Computed values

At the PBE level, the (0001) surface of α-quartz SiO2 (P3221) (7.3 Å film) shows a mean nearest-neighbour distance of 1.601 Å, a geometric slab thickness excluding atomic radii of 6.688 Å and a shortest interatomic distance of 1.532 Å.
At the LDA level, RbScO<sub>2</sub>(11-20) surface (No. 166) (d<sub>slab</sub> = 4.8 Å) shows a mean nearest-neighbour distance of 2.217 Å, a geometric slab thickness excluding atomic radii of 3.962 Å and a shortest interatomic distance of 1.966 Å.
According to PBEsol, the (11-20) surface of Zr2CS MAX phase (P63/mmc) (6.8 Å film) has a mean nearest-neighbour distance of 2.305 Å, a geometric slab thickness excluding atomic radii of 5.451 Å and a shortest interatomic distance of 2.202 Å.
According to PBEsol, CrCS(100) surface (No. 31) (d<sub>slab</sub> = 5.8 Å) (remark: doubtful) has a mean nearest-neighbour distance of 1.784 Å, a geometric slab thickness excluding atomic radii of 5.014 Å and a shortest interatomic distance of 1.691 Å.
According to PBEsol, the (11-20) surface of Al2O3 (R-3) (7.2 Å film) has a mean nearest-neighbour distance of 1.807 Å, a geometric slab thickness excluding atomic radii of 6.666 Å and a shortest interatomic distance of 1.714 Å.
At the PBE level, corundum-type In<sub>2</sub>O<sub>3</sub>(10-11) surface (d<sub>slab</sub> = 9.2 Å) shows a mean nearest-neighbour distance of 2.087 Å, a geometric slab thickness excluding atomic radii of 8.944 Å and a shortest interatomic distance of 2.010 Å.
According to PBE, the (110) surface of PtNi5 (Pmmm) (4.2 Å film) has a mean nearest-neighbour distance of 2.461 Å, a geometric slab thickness excluding atomic radii of 2.206 Å and a shortest interatomic distance of 2.429 Å.
At the PBE level, the (100) surface of PrAg2Si2 (I4/mmm) (4.2 Å film) shows a mean nearest-neighbour distance of 2.571 Å, a geometric slab thickness excluding atomic radii of 2.224 Å and a shortest interatomic distance of 2.363 Å.
According to PBE, ordered Zn<sub>0.5</sub>Hg<sub>0.5</sub>Te(11-20) surface (No. 160) (d<sub>slab</sub> = 9.1 Å) has a mean nearest-neighbour distance of 2.686 Å, a geometric slab thickness excluding atomic radii of 7.613 Å and a shortest interatomic distance of 2.628 Å.
At the PBEsol level, B2 FeRh(110) surface (No. 221) (d<sub>slab</sub> = 10.5 Å) shows a mean nearest-neighbour distance of 2.541 Å, a geometric slab thickness excluding atomic radii of 8.511 Å and a shortest interatomic distance of 2.486 Å.
According to PBE, InGa<sub>2</sub>P<sub>2</sub>As(100) surface (No. 44) (d<sub>slab</sub> = 4.0 Å) has a mean nearest-neighbour distance of 2.378 Å, a geometric slab thickness excluding atomic radii of 2.683 Å and a shortest interatomic distance of 2.312 Å.
At the PBEsol level, CdTe(110) surface (d<sub>slab</sub> = 9.2 Å) shows a mean nearest-neighbour distance of 2.769 Å, a geometric slab thickness excluding atomic radii of 7.390 Å and a shortest interatomic distance of 2.763 Å.
At the PBEsol level, NbW<sub>2</sub>Mo<sub>2</sub>(010) surface (No. 69) (d<sub>slab</sub> = 9.0 Å) shows a mean nearest-neighbour distance of 2.678 Å, a geometric slab thickness excluding atomic radii of 6.810 Å and a shortest interatomic distance of 2.657 Å.
According to PBEsol, NiAl<sub>3</sub>(11-20) surface (No. 166) (d<sub>slab</sub> = 4.2 Å) has a mean nearest-neighbour distance of 2.510 Å, a geometric slab thickness excluding atomic radii of 2.887 Å and a shortest interatomic distance of 2.378 Å.
According to PBE+D3(BJ), a freestanding sheet of Hf<sub>2</sub>TaS<sub>2</sub>Se<sub>4</sub> (No. 8) (1-layer slab) has a mean nearest-neighbour distance of 2.572 Å, a vertical height h between the lowest and highest atoms of 3.287 Å, a lattice constant a of 3.584 Å and a b-axis lattice constant of 18.64 Å.
At the PBEsol level, anatase HfO<sub>2</sub>(001) surface (No. 141) (d<sub>slab</sub> = 13.1 Å) shows a mean nearest-neighbour distance of 2.056 Å, a geometric slab thickness excluding atomic radii of 11.49 Å and a shortest interatomic distance of 2.050 Å.
According to PBE, Ir<sub>4</sub>Pd(100) surface (No. 12) (d<sub>slab</sub> = 11.9 Å) has a mean nearest-neighbour distance of 2.647 Å, a geometric slab thickness excluding atomic radii of 10.72 Å and a shortest interatomic distance of 2.564 Å.
According to PBEsol, CrMo<sub>3</sub>C<sub>2</sub>N<sub>2</sub>(11-20) surface (No. 187) (d<sub>slab</sub> = 4.2 Å) (remark: doubtful) has a mean nearest-neighbour distance of 1.994 Å, a geometric slab thickness excluding atomic radii of 2.730 Å and a shortest interatomic distance of 1.863 Å.
According to PBEsol, PdNi<sub>3</sub>(110) surface (No. 47) (d<sub>slab</sub> = 6.2 Å) has a mean nearest-neighbour distance of 2.440 Å, a geometric slab thickness excluding atomic radii of 4.324 Å and a shortest interatomic distance of 2.392 Å.
According to PBE, CdZnSeTe(11-20) surface (No. 160) (d<sub>slab</sub> = 6.6 Å) has a mean nearest-neighbour distance of 2.539 Å, a geometric slab thickness excluding atomic radii of 4.723 Å and a shortest interatomic distance of 2.409 Å.
According to LDA, the (11-20) surface of PtPdNi2Si2 (P3m1) (7.7 Å film) has a mean nearest-neighbour distance of 2.316 Å, a geometric slab thickness excluding atomic radii of 6.341 Å and a shortest interatomic distance of 2.250 Å.
According to r²SCAN, RuIrO<sub>4</sub>(100) surface (No. 113) (d<sub>slab</sub> = 6.7 Å) has a mean nearest-neighbour distance of 1.927 Å, a geometric slab thickness excluding atomic radii of 6.348 Å and a shortest interatomic distance of 1.887 Å.
According to PBE, C49 TiSi<sub>2</sub>(001) surface (No. 63) (d<sub>slab</sub> = 3.6 Å) has a mean nearest-neighbour distance of 2.457 Å, a geometric slab thickness excluding atomic radii of 2.027 Å and a shortest interatomic distance of 2.370 Å.
At the PBEsol level, Y<sub>2</sub>CSe(11-20) surface (No. 166) (d<sub>slab</sub> = 3.7 Å) shows a mean nearest-neighbour distance of 2.359 Å, a geometric slab thickness excluding atomic radii of 2.541 Å and a shortest interatomic distance of 2.208 Å.